Calculated properties

Substitutional V on the Si site at the (5,3) triple Shockley stacking fault on the (0001) plane in C1 Si1 in P6_3mc (polytype 4H, Zhdanov numbers along the outward normal of the Si face, net charge +1) was studied in HSE06 on r²SCAN geometries (VASP) (remark: not checked against measurements; uncertain by about 0.01 eV from the potential step across the fault), where its segregation energy (on the site nearest the fault plane, negative if bound, from the bulk's cubic site, from the side of the polar fault on which the guest's energy is lower) equals 0.135 eV and its segregation energy (on the lowest site near the fault, negative if bound, from the bulk's cubic site, from the side of the polar fault on which the guest's energy is lower) equals 0.071 eV.
Aluminum on a ruthenium site at an I1-type (0001) stacking fault in Ru in P6_3/mmc was studied in PBEsol on r²SCAN geometries (remark: not checked against measurements; the reference site may not be converged), where its segregation energy (on the site nearest the fault plane, negative if bound) equals -0.255 eV.